DFT results

AM05 predicts that ordered Sr0.5Ba0.5RuO3 (Fm-3m) (at 4 GPa) has a density of states within about 0.2 eV of the Fermi level of 0.700 states/eV per atom, a spin polarisation near the Fermi level of 7.41 % and a largest spin moment on one atom of 0.572 μB.

r²SCAN gives CuOSSr (Pmmm) (remark: doubtful) a density of states within about 0.2 eV of the Fermi level of 0.270 states/eV per atom.

GGA-PBEsol predicts that intermetallic PtNi3Al4 (R3) (uniaxial strain ε = +1% along [0001]) has a density of states within about 0.2 eV of the Fermi level of 0.260 states/eV per atom, an energy relative to the unstrained cell of 0.757 meV/atom and a uniaxial stress, positive in tension of 1.936 GPa.

r²SCAN predicts that lutetium osmium boride (LuOs3B2) (P6/mmm) ((10-10) in-plane biaxial strain of -0.8%) has a density of states within about 0.2 eV of the Fermi level of 0.493 states/eV per atom, an energy relative to the unstrained cell of 2.444 meV/atom and a mean in-plane stress, positive in tension of -3.711 GPa.

LAK predicts that Zr3TiC4 (Pm-3m) has a density of states within about 0.2 eV of the Fermi level of 0.103 states/eV per atom.

r²SCAN predicts that ordered Hf0.25Ti0.75N (R-3m) has a density of states within about 0.2 eV of the Fermi level of 0.374 states/eV per atom.

r²SCAN predicts that CHf2N3Ti2 (Cm) ((001) in-plane biaxial strain of +1.6%) has a density of states within about 0.2 eV of the Fermi level of 0.356 states/eV per atom, an energy relative to the unstrained cell of 9.402 meV/atom and a mean in-plane stress, positive in tension of 8.665 GPa.

optB88-vdW predicts that chromium tantalum sulfide (CrTaS4) (P-6m2) (at 2 GPa) has a density of states within about 0.2 eV of the Fermi level of 0.448 states/eV per atom.